DFT results

r2SCAN+rVV10 predicts that C6H18CoHgN4S5Sb2 (P-1) has a minimum mercury–sulfur bond distance d_min of 2.48 Å.
r2SCAN+rVV10 gives C3H4BrN3O3Pb (Pna21) a minimum oxygen–hydrogen bond distance d_min of 0.97 Å, a minimum nitrogen–hydrogen bond distance d_min of 1.03 Å, a minimum carbon–hydrogen bond distance d_min of 1.08 Å, a minimum carbon–oxygen bond distance d_min of 1.25 Å, a minimum carbon–nitrogen bond distance d_min of 1.32 Å and a minimum hydrogen–bromine bond distance d_min of 2.58 Å.
r2SCAN+U+rVV10 predicts that HgFe2Br8 (C2/m) has a minimum iron–bromine bond distance d_min of 2.30 Å and a minimum mercury–bromine bond distance d_min of 2.80 Å.
DFT-r2SCAN gives La2Ir2Al (Immm) a minimum iridium–aluminum bond distance d_min of 2.57 Å and a minimum lanthanum–iridium bond distance d_min of 3.11 Å.
DFT-r2SCAN gives MgPt7As2 (I4/mmm) a minimum platinum–arsenic bond distance d_min of 2.51 Å and a minimum magnesium–platinum bond distance d_min of 2.79 Å.
DFT-r2SCAN predicts that CaLaCu2 (Fm-3m) has a minimum calcium–copper bond distance d_min of 3.10 Å and a minimum lanthanum–copper bond distance d_min of 3.10 Å.
r2SCAN+U predicts that Na3Zn2NiF9 (P-3m1) has a minimum nickel–fluorine bond distance d_min of 1.98 Å, a minimum zinc–fluorine bond distance d_min of 1.98 Å and a minimum sodium–fluorine bond distance d_min of 2.66 Å.
DFT-r2SCAN predicts that KSrF3 (Pnma) has a minimum strontium–fluorine bond distance d_min of 2.40 Å and a minimum potassium–fluorine bond distance d_min of 2.64 Å.
DFT-r2SCAN gives Ca3CdON2 (P4/mmm) a minimum cadmium–nitrogen bond distance d_min of 2.06 Å, a minimum calcium–oxygen bond distance d_min of 2.28 Å and a minimum calcium–nitrogen bond distance d_min of 2.47 Å.
r2SCAN+U gives NaLi2TiCl6 (P1) a minimum titanium–chlorine bond distance d_min of 2.43 Å, a minimum lithium–chlorine bond distance d_min of 2.46 Å and a minimum sodium–chlorine bond distance d_min of 2.69 Å.
r2SCAN+rVV10 gives Tl3Y2PuSe6 (C2/m) a minimum yttrium–selenium bond distance d_min of 2.87 Å, a minimum plutonium–selenium bond distance d_min of 2.92 Å and a minimum thallium–selenium bond distance d_min of 3.27 Å.
r2SCAN+U+rVV10 gives V2OF7 (Pc) a minimum vanadium–oxygen bond distance d_min of 1.61 Å and a minimum vanadium–fluorine bond distance d_min of 1.71 Å.
DFT-r2SCAN gives La2PdPt4Ge3 (P-4m2) a minimum platinum–germanium bond distance d_min of 2.42 Å, a minimum palladium–platinum bond distance d_min of 2.64 Å and a minimum lanthanum–platinum bond distance d_min of 3.22 Å.
DFT-r2SCAN gives Sr2Pt3 (Cmce) a Pt–Pt nearest-neighbor distance of 2.67 Å and a minimum strontium–platinum bond distance d_min of 3.15 Å.
r2SCAN+rVV10 predicts that nitrosyl chloride (NOCl) (P21/c) has a minimum nitrogen–oxygen bond distance d_min of 1.11 Å and a minimum nitrogen–chlorine bond distance d_min of 2.35 Å.
DFT-r2SCAN gives Ca5Au6Si4 (Cm) a minimum gold–silicon bond distance d_min of 2.46 Å, a Si–Si nearest-neighbor distance of 2.54 Å, a minimum calcium–gold bond distance d_min of 2.99 Å and a minimum calcium–silicon bond distance d_min of 3.01 Å.
DFT-r2SCAN predicts that LaCo4Ga6 (P-6m2) has a Co–Co nearest-neighbor distance of 2.37 Å, a minimum cobalt–gallium bond distance d_min of 2.37 Å and a minimum lanthanum–gallium bond distance d_min of 3.15 Å.
DFT-r2SCAN gives Ba4Zn (Pm-3m) a minimum barium–zinc bond distance d_min of 3.34 Å and a Ba–Ba nearest-neighbor distance of 4.72 Å.
DFT-r2SCAN gives ordered Hf0.5Zr0.5Ga (I-4m2) a Ga–Ga nearest-neighbor distance of 2.52 Å, a minimum hafnium–gallium bond distance d_min of 2.77 Å and a minimum zirconium–gallium bond distance d_min of 2.80 Å.
DFT-r2SCAN gives Co8Sn (I4/mmm) a Co–Co nearest-neighbor distance of 2.38 Å and a minimum cobalt–tin bond distance d_min of 2.65 Å.
DFT-r2SCAN gives SrPt4Ga2 (P42/mnm) a minimum platinum–gallium bond distance d_min of 2.55 Å and a minimum strontium–gallium bond distance d_min of 3.05 Å.
DFT-r2SCAN gives Ba2RhAgIn6 (P-3m1) a minimum rhodium–indium bond distance d_min of 2.66 Å, a minimum silver–indium bond distance d_min of 2.87 Å and a minimum barium–indium bond distance d_min of 3.55 Å.
r2SCAN+rVV10 gives Y2Br3 (C2/m) a minimum yttrium–bromine bond distance d_min of 2.85 Å.
DFT-r2SCAN gives CuAu7Al2 (I4/mmm) a minimum gold–aluminum bond distance d_min of 2.59 Å, an Au–Au nearest-neighbor distance of 2.83 Å and a minimum copper–gold bond distance d_min of 2.83 Å.
DFT-r2SCAN gives ScTaRh2Sb2 (Pmn21) a minimum tantalum–rhodium bond distance d_min of 2.52 Å, a minimum rhodium–antimony bond distance d_min of 2.63 Å and a minimum scandium–rhodium bond distance d_min of 2.72 Å.
DFT-r2SCAN gives Ta5Nb4Au (P4/mmm) a minimum tantalum–niobium bond distance d_min of 2.80 Å and a minimum tantalum–gold bond distance d_min of 2.88 Å.
r2SCAN+rVV10 gives TeOF2 (Pnna) a minimum tellurium–oxygen bond distance d_min of 1.93 Å and a minimum tellurium–fluorine bond distance d_min of 2.01 Å.
r2SCAN+rVV10 gives AgPdCl6 (C2/c) a minimum palladium–chlorine bond distance d_min of 2.30 Å and a minimum silver–chlorine bond distance d_min of 2.49 Å.
DFT-r2SCAN predicts that Ca4SiP (P4/mmm) has a minimum calcium–phosphorus bond distance d_min of 3.02 Å and a minimum calcium–silicon bond distance d_min of 3.03 Å.
DFT-r2SCAN predicts that Y2Fe3Al (P63/mmc) has a Fe–Fe nearest-neighbor distance of 2.61 Å, a minimum iron–aluminum bond distance d_min of 2.67 Å and a minimum yttrium–iron bond distance d_min of 3.10 Å.
r2SCAN+rVV10 predicts that C5H11Cl2NO2PtS (P1) has a minimum hydrogen–oxygen bond distance d_min of 1.01 Å, a minimum nitrogen–hydrogen bond distance d_min of 1.02 Å, a minimum hydrogen–carbon bond distance d_min of 1.09 Å, a minimum carbon–oxygen bond distance d_min of 1.23 Å, a minimum carbon–sulfur bond distance d_min of 1.80 Å and a minimum nitrogen–platinum bond distance d_min of 2.04 Å.
DFT-r2SCAN gives Sr2MgNiIn6 (P-3m1) a minimum nickel–indium bond distance d_min of 2.55 Å, a minimum magnesium–indium bond distance d_min of 3.02 Å and a minimum strontium–indium bond distance d_min of 3.48 Å.